1. caesium silver bismuth bromide (C2): HSEsol net moment 0.00 μB/atom
2. Fe3MnGe2 (P-3m1): r²SCAN+rVV10 energy of formation -0.01 eV/atom
3. Hg3Te2Se (C2): r²SCAN+rVV10 energy of formation -0.18 eV/atom
4. manganese(II) metaphosphate (Ibam): r²SCAN+rVV10 energy of formation -2.28 eV/atom
5. GaZnRh4V2 (P4/mmm): DFT (PBE) volume 13.8 Å³/atom
6. ScFeSrO4 (C2/m): r²SCAN+U volume 12.0 Å³/atom
7. CsLaHgS3 (Cmcm): r²SCAN+rVV10 energy above competing phases 4 meV/atom
8. ReNi9Ga2 (P4/mmm): DFT (r2SCAN) density 10.58 g/cm³, energy above competing phases 30 meV/atom, cohesive energy 4.76 eV/atom, states at Fermi level 0.61 per eV per atom
9. Li7O2F3 (P3m1): hybrid DFT (HSE06) calculated band gap 6.14 eV
10. BiInK2 (I41cd): hybrid DFT (HSE06) calculated least direct gap 0.78 eV, calculated band gap with spin-orbit coupling 0.66 eV
11. InCoBa2O5 (Imma): r²SCAN+U net moment 0.00 μB/atom
12. maricite NaMnPO4 (Pnma): DFT (r2SCAN) density 3.47 g/cm³, energy above competing phases -33 meV/atom, cohesive energy 5.11 eV/atom; vs experiment: density 3.41 g/cm³ (natrophilite, single crystal)
13. NiCo5Mn3Ge3 (Imm2): DFT (r2SCAN) energy of formation -0.29 eV/atom
14. Bi2Lu2SrBa3O12 (P-4m2): DFT (r2SCAN) net moment 0.00 μB/atom
15. pentalithium gallate (P-4m2): DFT (r2SCAN) energy of formation -2.05 eV/atom
16. cesium orthoborate (P63/m): diffusion Monte Carlo on cohesion (with LDA's fixed nodes, against r²SCAN+rVV10) correction by diffusion Monte Carlo to the cohesive energy -0.16 eV per atom